the gas-phase abstraction SiH2I2 + H → SiH2I + HI / PW6B95-D3(BJ)//ωB97X-D3(BJ) / enthalpy change from reactants to products at 298 K 4.6 kJ/mol